MgO (Fm-3m, #225), F-H pair (F_O–H_i), charge 0, atom: Mg with 1 F at 1.89 Å and 5 O at 2.00 to 2.15 Å, 1.9 Å from the defect by HSE06 ΔSCF on r2SCAN geometries (remark: such values missed their lab check, which had only other elements; the frozen core may make Mg's shifts 10 to 20% too large) -> core-level Mg 2p binding-energy shift (relative to the perfect crystal) 0.16 eV